Computed values

Hg$_4$PbS$_5$ [I$\bar{4}$m2]
functional: AM05
theoretical direct band gap: 0.432 eV

SrCaV2O7 [C2], on the lattice of CaCdV2O7
functional: r2SCAN+D3(BJ)-ATM
theoretical direct band gap: 3.864 eV

Al$_4$Sc$_2$InN$_7$ [R3m], +2% biaxial strain parallel to (0001)
functional: HSE06
theoretical direct band gap: 2.717 eV

6H-SiC [P63mc], +2.25% shear strain between [1-100] and [11-20]
functional: LDA
theoretical direct band gap: 3.017 eV
lab value: unstrained SiC (3C, F-43m): smallest direct gap = 6.0 eV (298 K)

TiRaLi$_2$Se$_4$ [I$\bar{4}$2m]
functional: HSE06
theoretical direct band gap: 2.672 eV
directionally averaged hole effective mass (harmonic mean): 0.728 m₀

C$_2$H$_8$Cl$_2$N$_4$S$_2$Zn [P$\bar{1}$]
functional: r2SCAN+D3(BJ)
theoretical direct band gap: 4.117 eV

AuNaS [P6$_3$/mmc]
functional: PBEsol+SOC
theoretical direct band gap: 0.160 eV

AgCs$_2$SbF$_6$ [Fm$\bar{3}$m]
functional: HSE06
theoretical direct band gap: 4.449 eV
optical transition energy (median): 11.95 eV

C$_2$HI$_5$ [Pnma], 1.5 GPa
functional: r2SCAN+rVV10+SOC
theoretical direct band gap: 1.239 eV

Mg2PbCl6 [P-31m], +3% biaxial strain in the (0001) plane, other dimensions held
functional: HSE06
theoretical direct band gap: 5.186 eV
E$_{strained}$ − E$_{unstrained}$: 12.45 meV per atom
mean in-plane normal stress in the tension-positive convention: 2.497 GPa

BaMgSn2O6 [R3]
functional: vdW-DF-cx
theoretical direct band gap: 2.245 eV

gallium orthovanadate (GaVO$_4$) [C2/m]
functional: optB88-vdW
theoretical direct band gap: 2.396 eV

Cu2HgSnS3Te [Cm], +1.8% shear strain between [001] and [010]
functional: HSE06
remark: doubtful
theoretical direct band gap: 0.525 eV

PoSe$_2$ [R$\bar{3}$m], uniaxial strain ∥ [1$\bar{1}$00]: +2%
functional: r2SCAN+rVV10
theoretical direct band gap: 0.511 eV

1T-PtS2 [P-3m1]
functional: rVV10
theoretical direct band gap: 0.673 eV

AgNCO [P2$_1$/m], 4.5 GPa
functional: GW (G0W0@PBE)
theoretical direct band gap: 4.818 eV

C$_{20}$H$_{12}$N$_4$S$_4$ [C2/c], 3 GPa
functional: TASK
theoretical direct band gap: 1.464 eV

ordered ScGa$_2$Al$_{0.5}$In$_{0.5}$O$_6$ [C2], uniaxial strain ∥ [100]: -2%
functional: DD-r2SCANH
theoretical direct band gap: 5.617 eV

PbGe3Te4 [R3m]
functional: BEEF-vdW
theoretical direct band gap: 0.966 eV

ordered Mg$_{0.5}$Hg$_{0.25}$Zn$_{0.25}$S [Cm], -3% biaxial strain parallel to (010)
functional: PBEsol
theoretical direct band gap: 1.404 eV

Ba$_2$OTe [P4/nmm], -3% biaxial strain parallel to (001)
functional: r2SCAN
theoretical direct band gap: 2.152 eV
lab value: unstrained Ba2OTe (P4/nmm): optical gap = 3.0 eV (approximate value)

K3AsP2 [C2/c]
functional: DD-r2SCANH
theoretical direct band gap: 1.494 eV

PtSrCl$_6$ [R$\bar{3}$m]
functional: rVV10
theoretical direct band gap: 1.343 eV

AlPO$_2$Se$_2$ [P1]
functional: PBEsol
theoretical direct band gap: 2.660 eV